Calculated properties

crystal	symmetry	case	method	result
Pd$_2$BaSb$_2$	-	(100) film, ~7 Å thick, outermost Pd replaced by Cu	DFT-r2SCAN	vacuum work function 3.81 eV
Ti3Pt2NiGe3	P3m1	(11-20) surface, 8.2 Å film	r2SCAN+rVV10	ionization potential (IP) 4.36 eV